First-principles data

crystal & symmetry & theory & average electron effective mass [m₀] \\
\hline
RbLiCdO2 & P3m1 & MVS & 0.35 \\
CdPb$_{3}$S$_{3}$Se & R3m & hybrid DFT (HSE06) & 0.63 \\